| Crystal | Case | Functional | Remark | Result |
|---|---|---|---|---|
| In-Ga-O in the amorphous phase (In:Ga at. ratio 3:1) | O atom (bonded to 1 In and 2 Ga at 1.92 to 2.13 Å), defect-free, quenched sample 7 | HSE06 on r²SCAN geometries | such values missed their lab check; a learned potential made the glass | quadrupole coupling C_Q of ¹⁷O 2.84 MHz |
| In-Ga-Zn oxide (amorphous, 2:1:2 metal atomic ratio) | O atom (bonded to 2 In and 1 Ga; 2.90 Å from the defect) at interstitial H (charge +1; as a hydroxyl; nearest metals In at 2.6 Å, In at 2.7 Å, Ga at 2.7 Å, In at 2.8 Å and In at 3.0 Å) | LAK on r²SCAN geometries | such values missed their lab check; a learned potential made the glass | quadrupole coupling C_Q of ¹⁷O 4.27 MHz |
| amorphous In-Ga-Zn oxide (In:Ga:Zn = 3:2:1) | O atom (bonded to 2 In and 2 Ga at 1.88 to 2.49 Å), defect-free, quenched sample 3 | r2SCAN meta-GGA | such values missed their lab check; a learned potential made the glass | quadrupole coupling C_Q of ¹⁷O 5.08 MHz; field-gradient asymmetry η 0.53 |
| Ga-Zn-O in the amorphous phase (Ga:Zn at. ratio 1:5) | O atom (bonded to 4 Zn; 3.13 Å from the defect) at interstitial H (charge -1; as a hydroxyl; nearest metals Zn at 2.3 Å, Zn at 2.4 Å, Zn at 2.5 Å, Ga at 2.5 Å and Zn at 2.7 Å) | LAK on r²SCAN geometries | such values missed their lab check; a learned potential made the glass; metals trap two of the electrons, and in HSE06 such forms are almost never as stable as charge +1; includes a lasting rearrangement of the glass | quadrupole coupling C_Q of ¹⁷O -1.09 MHz |